Simulation summary

At the PBEsol level, Cu5Zn2Ga (I4/mmm) (+3.6% strain applied along the [110] axis) shows a computed bandgap energy of 0.00 eV.
At the evGW0@r2SCAN level, HgSb2SeSCl2 (Cm) shows a computed bandgap energy of 2.25 eV.
At the r2SCAN level, CaBAsO5 (P3_121) shows a computed bandgap energy of 3.90 eV.
At the HSE06 level, HfZr3Mo2Si4 (Amm2) (-2% (001) biaxial strain) shows a computed bandgap energy of 0.00 eV.
According to LAK, PtNiSi2 (Pm) (-0.8% biaxial strain in the (001) plane) has a computed bandgap energy of 0.00 eV.
At the r2SCAN+D3(BJ) level, ZrTiSnS6 (R3) (+2% (0001) biaxial strain) shows a computed bandgap energy of 0.40 eV.
According to HSEsol, BiVCl6 (R-3) (+1% strain applied along the [0001] axis) has a computed bandgap energy of 2.40 eV.
At the LAK level, SnGe2Si2 (Imm2) (+4.5% [100] uniaxial strain, lateral dimensions fixed) shows a computed bandgap energy of 0.20 eV.